{"formula": "gas-phase dissociative ionization e⁻ + HfCp2(OH) → HfCp(OH) + Cp⁺ + 2 e⁻", "xc": "PBE0-D3(BJ)//ωB97X-D3(BJ)", "remark": "not checked against measurements", "thermochemical threshold Eth(0 K) [eV]": 12.61}
{"formula": "dissociative electron attachment to gas-phase MnBr(CO) producing MnBr⁻ and CO", "xc": "B2GP-PLYP-D3(BJ)//ωB97X-D3(BJ)", "remark": "not checked against measurements; spin-contaminated", "thermochemical threshold Eth(0 K) [eV]": -1.15}
{"formula": "gas-phase dissociative ionization e⁻ + GeMe3(NMe2) → GeMe2(NMe2) + CH3⁺ + 2 e⁻", "xc": "ωB97M-V//ωB97X-D3(BJ)", "remark": "not checked against measurements", "thermochemical threshold Eth(0 K) [eV]": 13.03}
{"formula": "electron-impact dissociative attachment of GeBrI2 gas forming GeI2 and Br⁻", "xc": "B2GP-PLYP-D3(BJ)//ωB97X-D3(BJ)", "remark": "not checked against measurements", "thermochemical threshold Eth(0 K) [eV]": -1.56}
{"formula": "gas-phase dissociative electron attachment e⁻ + MgCp(NCO) → MgCp⁻ + NCO", "xc": "ωB97M-V//ωB97X-D3(BJ)", "remark": "not checked against measurements", "thermochemical threshold Eth(0 K) [eV]": 3.88}
{"formula": "dissociative (e,2e) reaction of gas-phase SO3 leading to neutral SO2 and the O⁺ ion", "xc": "PBE0-D3(BJ)//ωB97X-D3(BJ)", "remark": "not checked against measurements", "thermochemical threshold Eth(0 K) [eV]": 17.39}
{"formula": "gas-phase dissociative ionization e⁻ + Ni(dmap) → Ni⁺ + dmap + 2 e⁻", "case": "dmap: 1-dimethylamino-2-propoxo", "xc": "PBE0-D3(BJ)//ωB97X-D3(BJ)", "remark": "not checked against measurements; the double hybrid and the other functionals disagree", "thermochemical threshold Eth(0 K) [eV]": 11.25}
{"formula": "the gas-phase dissociative electron attachment e⁻ + YCl2(OMe) → YCl2 + OCH3⁻", "xc": "CCSD(T)//ωB97X-D3(BJ)", "remark": "not checked against measurements", "thermochemical threshold Eth(0 K) [eV]": 3.62}
{"formula": "gas-phase ion-pair formation e⁻ + AlMe3(NMe3) → AlMe2(NMe3)⁺ + CH3⁻ + e⁻", "xc": "r2SCAN-D4//ωB97X-D3(BJ)", "remark": "not checked against measurements", "thermochemical threshold Eth(0 K) [eV]": 8.28}
{"formula": "gas-phase dissociative electron attachment e⁻ + WO2(OH)(OtBu) → WO(OH)(OtBu) + O⁻", "xc": "B2GP-PLYP-D3(BJ)//ωB97X-D3(BJ)", "remark": "not checked against measurements", "thermochemical threshold Eth(0 K) [eV]": 5.75}
{"formula": "dissociative (e,2e) reaction of gas-phase IrO2Br leading to neutral IrOBr and the O⁺ ion", "xc": "B2GP-PLYP-D3(BJ)//ωB97X-D3(BJ)", "remark": "not checked against measurements", "thermochemical threshold Eth(0 K) [eV]": 18.86}
{"formula": "gas-phase dissociative electron attachment e⁻ + WO2(NMe2)2 → WO2(NMe2)⁻ + NMe2", "xc": "B2GP-PLYP-D3(BJ)//ωB97X-D3(BJ)", "remark": "not checked against measurements", "thermochemical threshold Eth(0 K) [eV]": 2.31}
{"formula": "dissociative attachment of a free electron to TaF2(NH2) (gas phase, products TaF(NH2)⁻ and F)", "xc": "PBE0-D3(BJ)//ωB97X-D3(BJ)", "remark": "not checked against measurements; a ground state's spin is unsure", "thermochemical threshold Eth(0 K) [eV]": 5.74}
{"formula": "the gas-phase ion-pair formation e⁻ + AsH2(NH2) → AsH(NH2)⁺ + H⁻ + e⁻", "xc": "CCSD(T)//ωB97X-D3(BJ)", "remark": "not checked against measurements", "thermochemical threshold Eth(0 K) [eV]": 9.52}
{"formula": "formation of the CoCl(NH3)⁺/Cl⁻ ion pair in electron collisions with free CoCl2(NH3) molecules", "xc": "PBE0-D3(BJ)//ωB97X-D3(BJ)", "remark": "not checked against measurements", "thermochemical threshold Eth(0 K) [eV]": 7.47}
{"formula": "gas-phase DI process e⁻ + SnF4(OH2) → 2e⁻ + SnF4⁺ + H2O", "xc": "r2SCAN-D4//ωB97X-D3(BJ)", "remark": "not checked against measurements", "thermochemical threshold Eth(0 K) [eV]": 14.38}